DFT results

Compound; Space group; Theory; Remark; Result
TaMoSi; P-62m; GGA-PBEsol; -; "single-crystal elastic constant C33 359.8 GPa; single-crystal elastic constant C44 153.2 GPa; Poisson's ratio (Voigt–Reuss–Hill average) 0.276; longitudinal wave velocity of the polycrystalline aggregate 6.099 km s⁻¹; S-wave velocity of the polycrystalline material 3.395 km s⁻¹; θD from elastic constants 456.1 K"
tetragonal La4Ga2O; I4/mmm; HSE06 hybrid DFT; without LO-TO splitting; top zone-centre optical mode 367 cm^-1
hexagonal AuPt; P-6m2; GW (G0W0@PBEsol); -; "DOS near EF (about ±0.2 eV) 1.291 states/eV per atom; ⟨vF⟩ 3.113 10⁵ m/s"
monoclinic W6AlGa2C3; Cm; GGA-PBEsol; -; formation energy per atom 0.01 eV/atom